First-principles data

Task: estimate the r²SCAN on HSE06 geometries result for As_Ga in gallium(III) phosphide (GaP) (charge -1, spin 1/2, about C3v symmetry, nucleus: Ga with 4 P at 2.35 to 2.37 Å, 3.14 Å from the atom with the most spin, mean of 3 alike).
Answer: net unpaired spin inside the atomic Voronoi polyhedron 0.008 electrons

Q: What does r²SCAN on HSE06 geometries give for Te on Si's site next to Zn on Si's site in diamond cubic Si (Fd-3m) (charge +1, spin 1/2, about Cs symmetry, nucleus: Si with 4 Si at 2.36 to 2.37 Å, 2.36 Å from the atom with the most spin, mean of 2 alike) (remark: probably depends on the cell's size)?
A: The net unpaired spin inside the atomic Voronoi polyhedron is 0.029 electrons.

Task: estimate the HSE06 result for Al on Si's site next to a vacancy of C in 3C-SiC (F-43m) (3C polytype, charge 0, spin 1/2, about Cs symmetry, nucleus: Si with 3 C at 1.87 to 1.90 Å, with the most spin).
Answer: net unpaired spin inside the atomic Voronoi polyhedron 0.369 electrons, PAW-sphere s spin population of the atom 0.040 electrons, integrated p spin density inside the atomic PAW sphere 0.138 electrons and d-orbital spin population in the atom's PAW sphere 0.003 electrons

Task: estimate the PBEsol on HSE06 geometries result for Ir_Ti in rutile (titania) (charge +1, spin 1, about D2h symmetry, nucleus: Ir with 6 O at 1.91 to 1.97 Å, part of the defect and with the most spin).
Answer: net unpaired spin inside the atomic Voronoi polyhedron 0.964 electrons

Task: estimate the DD-PBE0 on HSE06 geometries result for the S_O–V_O center in m-hafnium dioxide (charge -1, spin 1/2, on the O site with 3 Hf at a mean 2.08 Å and the O site with 3 Hf at a mean 2.08 Å, about C1 symmetry, nucleus: Hf with 6 O at 2.04 to 2.31 Å and 1 S at 2.40 Å, 4.46 Å from the atom with the most spin) (remark: this charge is never the stable one).
Answer: net unpaired spin inside the atomic Voronoi polyhedron 0.016 electrons

Task: estimate the r²SCAN on HSE06 geometries result for the Ti_Mg–V_Mg center in magnesia (MgO) (charge -2, spin 1, about C2v symmetry, nucleus: Ti with 6 O at 2.09 to 2.21 Å, part of the defect and with the most spin).
Answer: net unpaired spin inside the atomic Voronoi polyhedron 1.665 electrons

Task: estimate the r²SCAN on HSE06 geometries result for Re on Ga's site in β-Ga2O3 (C2/m) (charge +3, spin 1/2, on the Ga site with 6 O at a mean 2.00 Å, about Cs symmetry, nucleus: Re with 6 O at 1.86 to 2.02 Å, part of the defect and with the most spin).
Answer: net unpaired spin inside the atomic Voronoi polyhedron 0.726 electrons

Task: estimate the r²SCAN on HSE06 geometries result for Sc_Ge in rutile germanium oxide (charge 0, spin 1/2, about Cs symmetry, nucleus: O with 2 Ge at 1.82 to 1.84 Å and 1 Sc at 2.02 Å, 2.86 Å from the atom with the most spin, mean of 2 alike).
Answer: net unpaired spin inside the atomic Voronoi polyhedron 0.025 electrons

Q: What does PBEsol on HSE06 geometries give for In on Ge's site next to a vacancy of Ge in diamond-cubic Ge (Fd-3m) (at the measured lattice, charge 0, spin 1/2, about C2h symmetry, nucleus: Ge with 4 Ge at 2.44 to 2.45 Å, 4.13 Å from the atom with the most spin, mean of 4 alike) (remark: probably depends on the cell's size; sensitive to the k-mesh)?
A: The net unpaired spin inside the atomic Voronoi polyhedron is 0.011 electrons.

Task: estimate the r²SCAN on HSE06 geometries result for Ni_La in hexagonal lanthanum(III) oxide (P-3m1, No. 164) (charge -1, spin 1, about C3v symmetry, nucleus: La with 7 O at 2.35 to 2.82 Å, 5.38 Å from the atom with the most spin).
Answer: net unpaired spin inside the atomic Voronoi polyhedron 0.002 electrons

Task: estimate the HSE06 result for Hf on Si's site next to Hf on Si's site in alpha-quartz SiO2 (P3221) (charge +1, spin 1/2, about C1 symmetry, nucleus: Si with 4 O at 1.59 to 1.63 Å, 3.53 Å from the atom with the most spin).
Answer: net unpaired spin inside the atomic Voronoi polyhedron 0.000 electrons and d-orbital spin population in the atom's PAW sphere 0.001 electrons

Task: estimate the DD-PBE0 on HSE06 geometries result for W on Al's site in wurtzite AlN (P63mc) (charge -1, spin 2, about Cs symmetry, nucleus: Al with 4 N at 1.85 to 1.90 Å, 3.17 Å from the atom with the most spin, mean of 2 alike) (remark: sensitive to the k-mesh).
Answer: net unpaired spin inside the atomic Voronoi polyhedron 0.025 electrons

Task: estimate the DD-PBE0 on HSE06 geometries result for the F_O–Zn_Sn center in rutile stannic oxide (P4₂/mnm, No. 136) (charge 0, spin 1/2, about Cs symmetry, nucleus: Sn with 6 O at 2.01 to 2.08 Å, 4.71 Å from the atom with the most spin).
Answer: net unpaired spin inside the atomic Voronoi polyhedron 0.000 electrons

Task: estimate the DD-PBE0 on HSE06 geometries result for the Mg_Hf–Sr_Hf center in hafnium zirconate (HfZrO₄) (Pc, No. 7) (polar orthorhombic phase, Hf and Zr in alternate (001) planes, charge -1, spin 1/2, about C1 symmetry, nucleus: Hf with 7 O at 2.05 to 2.27 Å, 4.56 Å from the atom with the most spin) (remark: this charge is never the stable one).
Answer: net unpaired spin inside the atomic Voronoi polyhedron 0.000 electrons

Q: What does PBEsol on HSE06 geometries give for the Ag_Zn–N_O center in zinc(II) oxide (ZnO) (charge -1, spin 1/2, about C3v symmetry, nucleus: Ag with 1 N at 2.14 Å and 3 O at 2.25 to 2.26 Å, part of the defect, 2.14 Å from the atom with the most spin)?
A: The net unpaired spin inside the atomic Voronoi polyhedron is 0.262 electrons.

Task: estimate the r²SCAN on HSE06 geometries result for Co_Si in sinoite (disilicon dinitride oxide) (charge 0, spin 5/2, about C1 symmetry, nucleus: Si with 1 O at 1.62 Å and 3 N at 1.71 to 1.73 Å, 3.06 Å from the atom with the most spin).
Answer: net unpaired spin inside the atomic Voronoi polyhedron 0.016 electrons

Task: estimate the r²SCAN on HSE06 geometries result for Au_Al in α-aluminium oxide (R-3c, No. 167) (charge -1, spin 1/2, about C1 symmetry, nucleus: O with 3 Al at 1.80 to 1.94 Å and 1 Au at 2.05 Å, 2.05 Å from the atom with the most spin).
Answer: net unpaired spin inside the atomic Voronoi polyhedron 0.120 electrons

Task: estimate the r²SCAN on HSE06 geometries result for the C_P–Cd_In center in indium(III) phosphide (InP) (charge -1, spin 1/2, about C3v symmetry, nucleus: In with 4 P at 2.55 to 2.57 Å, 6.57 Å from the atom with the most spin, mean of 3 alike).
Answer: net unpaired spin inside the atomic Voronoi polyhedron 0.005 electrons

Q: What does DD-PBE0 on HSE06 geometries give for Sr_Zr in monoclinic zirconium oxide (P2₁/c, No. 14) (charge -1, spin 1/2, about C1 symmetry, nucleus: Zr with 7 O at 2.03 to 2.32 Å, 3.92 Å from the atom with the most spin) (remark: this charge is never the stable one)?
A: The net unpaired spin inside the atomic Voronoi polyhedron is 0.007 electrons.

Q: What does DD-PBE0 on HSE06 geometries give for Si on N's site next to Ti on Si's site in β-Si3N4 (P63/m) (charge +3, spin 1, on the N site with 3 Si at a mean 1.74 Å, about Cs symmetry, nucleus: Si with 4 N at 1.72 to 1.80 Å, 3.67 Å from the atom with the most spin, mean of 2 alike)?
A: The net unpaired spin inside the atomic Voronoi polyhedron is 0.001 electrons.

Q: What does PBEsol on HSE06 geometries give for Pd_Ga in gallium(III) nitride (GaN) (charge 0, spin 3/2, about C3v symmetry, nucleus: Ga with 4 N at 1.93 to 1.95 Å, 3.2 Å from the atom with the most spin, mean of 3 alike)?
A: The net unpaired spin inside the atomic Voronoi polyhedron is 0.008 electrons.